First-principles data

## Pb₃SnO₄ (lead tin oxide) in Imma
r²SCAN results
remark: doubtful: it includes the strain energy of another functional's geometry
E − E(P4mm ordering): -10.33 meV atom⁻¹

## Zr2CN in P4/mmm, P4/mmm order with 22% unlike pairs
DFT-LDA results
remark: doubtful: it includes the strain energy of another functional's geometry
E − E(P4mm ordering): 16.03 meV atom⁻¹